DFT results

clean TiN(100) surface, surface Ti atom (bonded to 5 N, and to N of the adsorbate; level with the adsorbate-free surface's top heavy atom; one of 3 alike) beside intact adsorbed HfCp(NMe2)3, surface coverage 0.86 nm⁻²
functional: r2SCAN+rVV10
smallest bond length d(Ti–N): 2.10 Å
longest Ti–N bond length: 2.16 Å
d(Ti–N_ads): 2.27 Å